DFT results

Within PET-OMAD-S+D3(BJ) (machine-learned potential), monoclinic Ca4Mg2As2BiSb (space group #8) is found to have a vt (polycrystal) of 2.461 km s⁻¹ and an elastic-constant Debye temperature TD of 274.4 K.